{"compound": "2-atom copper cluster adsorbed on the (2×1)-reconstructed Si(100) surface passivated by one NH2 and one H per dimer, with all NH2 aligned on one side of the row", "system": "lowest form found, unreacted with the surface", "method": "HSE06+D3(BJ)//r²SCAN+rVV10", "remark": "the same calculation in r2SCAN+rVV10 missed its lab check; may include a change of the surface itself; an atom lies within the surface; a much lower form may have been missed; rests on an intact structure that is metastable against reacting with the surface", "Eb/n relative to isolated gas-phase atoms (positive = bound) [eV]": 2.25}